Computed values

At the HSE06 level, interstitial Li in rutile TiO2 [P42/mnm] (remark: a lower state may be missing; this method missed its lab check on levels) shows a ZPL (h⁺ capture at q = 0) of 3.22 eV, a Franck–Condon relaxation energy on hole trapping by the 0 charge state of 0.91 eV, an average vibrational quantum for hole capture by a center of charge 0 of 81 meV, a lower bound on the HR factor for hole capture at charge 0 of 11.2, a classical barrier for nonradiative hole capture in charge state 0 of 1.48 eV and an emission maximum assuming radiative hole capture by a center of charge 0 of 2.32 eV.
According to DD-RSH-CAM, interstitial Ru in cubic SrTiO3 [Pm-3m] (remark: a lower state may be missing; a charge may not be stable; this method missed its lab check on levels) has a ZPL (h⁺ capture at q = +2) of 2.55 eV, a Franck–Condon relaxation energy on hole trapping by the +2 charge state of 1.18 eV, an average vibrational quantum for hole capture by a center of charge +2 of 74 meV, a lower bound on the HR factor for hole capture at charge +2 of 16.1, a classical barrier for nonradiative hole capture in charge state +2 of 0.39 eV and an emission maximum assuming radiative hole capture by a center of charge +2 of 1.36 eV.